Y8SiBi5 [I-4]
functional: r2SCAN+rVV10
total magnetic moment per atom: 0.3 μB per atom

CaMg2Br6 [C2/m]
functional: r2SCAN+rVV10 shifted to the HSE06 gap
photon energy at which the direct absorption coefficient reaches 1 μm⁻¹: 5.54 eV
theoretical offset of the absorption onset above the band gap: 0.12 eV
photon energy at which the direct absorption coefficient reaches 10 μm⁻¹: 6.19 eV
absorption coefficient at 589 nm from direct transitions: 0.00 per μm
ideal solar cell efficiency η (thickness L = 0.5 μm, direct absorption): 0.0 %

BiInS2 [P3m1]
functional: r2SCAN+rVV10
minimum In–S interatomic distance: 2.56 Å
minimum Bi–S interatomic distance: 2.57 Å

Ca2InSbAs [P21/m]
functional: r2SCAN+rVV10
R at λ = 450 nm: 38 %
R at λ = 550 nm: 42 %
R at λ = 633 nm: 48 %
R at λ = 650 nm: 49 %

BaMg3Ga2 [C2/m]
functional: r2SCAN
V/N: 26 Å3/atom

Ca3TiNb3N8 [R-3m]
functional: r2SCAN
Ca 3d PDOS at EF (states/eV/Ca atom): 0.14
Ti 3d PDOS at EF (states/eV/Ti atom): 0.14
Nb 4d PDOS at EF (states/eV/Nb atom): 0.42
N 2p PDOS at EF (states/eV/N atom): 0.071

Zr2Cr2Mn15 [Cm]
functional: r2SCAN
total magnetic moment per atom: 0.0 μB per atom

Ca3Rh2As4 [C2/m]
functional: r2SCAN
shear modulus of elasticity: 21.2 GPa
Young modulus: 57.1 GPa
Poisson ratio: 0.35
volumetric mass density: 5.55 g/cm^3
K: 60.6 GPa
universal elastic anisotropy index: 9.2

C4H9NaO7 [P-1]
functional: HSE06
theoretical electronic band gap: 4.5 eV

FrK5Cl6 [C2/m]
functional: r2SCAN+rVV10
electric field gradient Vzz at Fr: 3.05 ×10²¹ V/m²
EFG asymmetry parameter η at the Fr site: 0.20

RaSr3Mn4O12 [P-6m2]
functional: r2SCAN+U
modulus of the Mn atomic spin moment with SO coupling: 2.54 Bohr magnetons

CsGd(CO3)2 [P-1]
functional: r2SCAN
elastic modulus c45: 2.0 GPa
elastic modulus c46: 0.2 GPa
elastic modulus c56: -6.7 GPa